First-principles data

MgCuIn (space group Pnma, #62) / r2SCAN meta-GGA / calculated energy band gap: 0.00 eV
Nb<sub>3</sub>S<sub>5</sub> (space group P1, #1) / DFT (PBE) / ΔH<sub>f</sub>: -1.16 eV/atom
Rb2USe4 (space group I4/mmm) / HSE06 hybrid DFT / calculated minimum direct band gap: 0.91 eV
K<sub>2</sub>CoSe<sub>2</sub> (space group Ibam, #72) / r2SCAN+rVV10 / ΔH<sub>f</sub>: -0.99 eV/atom